In<sub>0.5</sub>Ga<sub>0.5</sub>As<sub>0.5</sub>P<sub>0.5</sub>/In<sub>0.5</sub>Ga<sub>0.5</sub>P interface, coherently strained to (001)-oriented GaAs by HSE06 with spin–orbit coupling → electron barrier from the first layer into the second 0.258 eV, hole barrier from the first layer into the second 0.362 eV, computed first layer's gap 1.32 eV, computed second layer's gap 1.94 eV
Zn<sub>0.25</sub>Mg<sub>0.75</sub>S<sub>0.5625</sub>Se<sub>0.4375</sub>/Ge interface, coherently strained to (110)-oriented GaAs by HSE06 with spin–orbit coupling (remark: this method failed a lab check: barrier for electrons) → electron barrier from the first layer into the second -0.273 eV
In<sub>0.25</sub>Al<sub>0.1875</sub>Ga<sub>0.5625</sub>As/In<sub>0.5625</sub>Al<sub>0.0625</sub>Ga<sub>0.375</sub>As<sub>0.75</sub>P<sub>0.25</sub> interface, coherently strained to (001)-oriented GaAs by HSE06 with spin–orbit coupling → electron barrier from the first layer into the second -0.236 eV, hole barrier from the first layer into the second -0.0191 eV, computed first layer's gap 1.26 eV, computed second layer's gap 1.01 eV
Al<sub>0.125</sub>Ga<sub>0.875</sub>Sb/In<sub>0.125</sub>Al<sub>0.875</sub>Sb interface, coherently strained to (110)-oriented GaSb by HSE06 with spin–orbit coupling → electron barrier from the first layer into the second 0.283 eV, hole barrier from the first layer into the second 0.246 eV, computed first layer's gap 0.714 eV, computed second layer's gap 1.24 eV
Zn<sub>0.125</sub>Cd<sub>0.875</sub>Te/Hg<sub>0.3125</sub>Mg<sub>0.6875</sub>S<sub>0.3125</sub>Te<sub>0.6875</sub> interface, coherently strained to (001)-oriented Zn<sub>0.25</sub>Cd<sub>0.75</sub>Te by HSE06 with spin–orbit coupling → electron barrier from the first layer into the second -0.0382 eV, hole barrier from the first layer into the second 0.280 eV, computed first layer's gap 1.30 eV, computed second layer's gap 1.55 eV
AlN/GaN on Al0.5Ga0.5N(10−10) by HSE06 with spin–orbit coupling → electron barrier from the first layer into the second -1.19 eV, computed first layer's gap 5.47 eV, computed second layer's gap 3.38 eV; vs lab value: the interface of AlN with GaN: conduction band offset = 1.8 eV (in size, approximate value)
In<sub>0.0625</sub>Ga<sub>0.9375</sub>P/GaAs<sub>0.5625</sub>P<sub>0.4375</sub> interface, coherently strained to (001)-oriented GaAs by HSE06 with spin–orbit coupling → electron barrier from the first layer into the second 0.171 eV, hole barrier from the first layer into the second -0.169 eV, computed first layer's gap 1.67 eV, computed second layer's gap 1.67 eV
ZnO/Cd<sub>0.25</sub>Zn<sub>0.75</sub>O interface, coherently strained to (10−10)-oriented Cd<sub>0.25</sub>Zn<sub>0.75</sub>O by HSE06 with spin–orbit coupling → electron barrier from the first layer into the second -0.385 eV, computed first layer's gap 2.32 eV, computed second layer's gap 1.90 eV
β-Al<sub>0.75</sub>Ga<sub>1.25</sub>O<sub>3</sub>/β-Al<sub>1.25</sub>In<sub>0.25</sub>Ga<sub>0.5</sub>O<sub>3</sub> interface, coherently strained to (001)-oriented β-Ga<sub>2</sub>O<sub>3</sub> by a dielectric-dependent hybrid with spin–orbit coupling → electron barrier from the first layer into the second 0.0152 eV, computed first layer's gap 5.71 eV, computed second layer's gap 5.92 eV
Ca<sub>0.5</sub>Pb<sub>0.5</sub>SnO<sub>3</sub>/KTaO<sub>3</sub> interface, coherently strained to (001)-oriented PrScO<sub>3</sub> by a dielectric-dependent hybrid with spin–orbit coupling (remark: this method failed a lab check: barrier for electrons) → electron barrier from the first layer into the second -0.264 eV
In<sub>0.1875</sub>Al<sub>0.125</sub>Ga<sub>0.6875</sub>As/Al<sub>0.25</sub>Ga<sub>0.75</sub>As<sub>0.8125</sub>Sb<sub>0.1875</sub> interface, coherently strained to (001)-oriented GaAs by HSE06 with spin–orbit coupling → electron barrier from the first layer into the second 0.287 eV, hole barrier from the first layer into the second -0.148 eV, computed first layer's gap 1.23 eV, computed second layer's gap 1.37 eV
Al<sub>0.9375</sub>Ga<sub>0.0625</sub>N/GaN interface, coherently strained to (0001)-oriented GaN by HSE06 with spin–orbit coupling → electron barrier from the first layer into the second -1.21 eV, computed first layer's gap 4.93 eV, computed second layer's gap 3.22 eV
In0.25Al0.1875Ga0.5625As/In0.0625Ga0.9375As0.75P0.25 on GaAs(001) by HSE06 with spin–orbit coupling → electron barrier from the first layer into the second 0.0816 eV, hole barrier from the first layer into the second 0.0837 eV, computed first layer's gap 1.26 eV, computed second layer's gap 1.43 eV
In<sub>0.375</sub>Al<sub>0.1875</sub>Ga<sub>0.4375</sub>As/GaAs<sub>0.5</sub>Sb<sub>0.5</sub> interface, coherently strained to (001)-oriented InP by HSE06 with spin–orbit coupling → electron barrier from the first layer into the second 0.239 eV, hole barrier from the first layer into the second -0.424 eV, computed first layer's gap 0.926 eV, computed second layer's gap 0.741 eV
In<sub>0.5</sub>Ga<sub>0.5</sub>P/In<sub>0.0625</sub>Al<sub>0.9375</sub>As<sub>0.6875</sub>P<sub>0.3125</sub> interface, coherently strained to (001)-oriented GaAs by HSE06 with spin–orbit coupling → electron barrier from the first layer into the second -0.120 eV, hole barrier from the first layer into the second 0.139 eV, computed first layer's gap 1.94 eV, computed second layer's gap 1.96 eV
AlAs/Al<sub>0.5625</sub>Ga<sub>0.4375</sub>As interface, coherently strained to (001)-oriented Al<sub>0.25</sub>Ga<sub>0.75</sub>As by HSE06 with spin–orbit coupling → electron barrier from the first layer into the second 0.239 eV, hole barrier from the first layer into the second -0.259 eV, computed first layer's gap 1.98 eV, computed second layer's gap 1.96 eV